DFT results

Within LDA, IrMo2Pt5 in Amm2, orthorhombic is found to have a density of states within about 0.4 eV of the Fermi level of 0.926 states/eV per atom.

Within sX-LDA, Nb6GeSb in Pm-3 (1 + 1 superlattice) is found to have a density of states within about 0.4 eV of the Fermi level of 0.829 states/eV per atom.

Zr8FeNiCo2 in P422 (1 + 1 superlattice) was studied in MN12-L, where its density of states within about 0.4 eV of the Fermi level equals 1.039 states/eV per atom.

BiGeS2ScTe2 in Pmm2, orthorhombic (superlattice, 2/2 stacking) was studied in r2SCAN (remark: doubtful), where its density of states within about 0.4 eV of the Fermi level equals 0.080 states/eV per atom.